Simulation summary

| crystal | symmetry | case | method | remark | result |
|---|---|---|---|---|---|
| gas-phase ion-pair formation e⁻ + MoCl2(NCMe) → MoCl(NCMe)⁺ + Cl⁻ + e⁻ | - | NCMe: acetonitrile | PBE0-D3(BJ)//ωB97X-D3(BJ) | not checked against measurements | 0 K thermochemical threshold energy 7.51 eV |
| silicon | - | (Ge_Si–N_i) defect complex, charge 0, spin 1/2, about Cs symmetry, nucleus: Si with 4 Si at 2.33 to 2.36 Å, 3.73 Å from the atom with the most spin, mean of 2 alike | r²SCAN on HSE06 geometries | the isotropic part lacks core polarization | ²⁹Si isotropic hf coupling (Axx + Ayy + Azz)/3 -23.9 MHz; axial spin-dipolar term b of the ²⁹Si A-tensor (A∥ = a_iso + 2b) -3.42 MHz |
| a-InGaZnO4 | - | Ga atom (bonded to 4 O; 3.42 Å from the defect) at an O vacancy (charge +2; the missing O was bonded to 1 In and 3 Zn; nearest metals Zn at 2.0 Å, Zn at 2.1 Å, In at 2.3 Å, Zn at 2.6 Å and In at 3.2 Å) | HSE06 on r²SCAN geometries | such values missed their lab check; a learned potential made the glass | ⁷¹Ga quadrupolar coupling constant C_Q -19.5 MHz |
| GaN in the flat-layer P6_3/mmc-type hexagonal structure (planarity imposed), 4.17% of cation sites occupied by B | - | clamped to the wurtzite phase's (0001) plane at 0% biaxial strain, one quasi-random Ga46B2N48 cell | DFT-LDA | not checked against measurements | energy relative to the wurtzite film 545.9 meV per formula unit |
| pristine Cu(111) | - | reaction [C4H9S]* + HfCp2Cl2 → Cl* + [C4H9S]Hf(C5H5)2Cl (HfCp2Cl2 = dichlorobis(cyclopentadienyl)hafnium) at a full inhibitor layer of butanethiol (bound by BuSH → C4H9S* + ½ H2; 6.1 per nm²), less one molecule per cell,, 1.48 nm² cell | r²SCAN+rVV10 | not checked against measurements; an inhibitor lifts off the surface, over an unknown barrier; from a constrained structure, not a true saddle | ETS relative to the separated reactants 2.63 eV; energy barrier with respect to the adsorbed state 3.26 eV |
| TiN | Fm-3m | free-standing 0.94 nm diameter [111] nanowire, 54 atoms per repeat, as Ti27N27, 300 K, current along the wire | PBEsol on rescaled r²SCAN geometries | not checked against measurements; functionals differ widely on its moments; the k-mesh may miscount a channel | G_ball 2.38 G₀; Sharvin conductance per unit area 0.267 ×10¹⁵ S/m²; (G_bal/A)/(G_bal/A)_bulk 0.201; conductivity relative to bulk at the same constant relaxation time 0.0430; ratio of majority-spin to total ballistic conductance 40 % |
| single Cu interstitial in densified amorphous SiO2 | - | charge +2, Fermi level at mid-gap, mean over cells' lowest sites | r²SCAN+rVV10 on r²SCAN geometries | not checked against measurements; the glass is a bond-switching model | solution energy referenced to bulk Cu 4.43 eV; solution energy (atomic Cu reference) 0.29 eV |
| the reaction CN* → C* + N* on Si-terminated NiSi2(111) | - | - | rev-vdW-DF2 | this method missed its lab check; the surface itself rearranges; a much lower path may exist | reaction barrier measured from the adsorbed reactant 2.81 eV |